Computed values

1. Sc2ZnN (P63/mmc): DFT-r2SCAN shear modulus 54 GPa, modulus of elasticity in tension 138 GPa
2. La3Co (Pnma): DFT-PBEsol shear modulus 14 GPa, modulus of elasticity in tension 39 GPa
3. Y2Ir2Ge (C2/c): DFT-r2SCAN shear modulus 42 GPa, modulus of elasticity in tension 113 GPa
4. Fe3CoB4 (Pm): DFT-r2SCAN shear modulus 159 GPa, modulus of elasticity in tension 391 GPa